Simulation summary

Calculations on TaRh2 in Cmcm with SevenNet-l3i5 (machine-learned potential) (remark: without LO-TO splitting) yield a maximum zone-center phonon frequency (no LO-TO splitting) of 191 cm⁻¹.

Calculations on Y6TeS12 in R-3 with r2SCAN (remark: without LO-TO splitting) yield a maximum zone-center phonon frequency (no LO-TO splitting) of 334 cm⁻¹.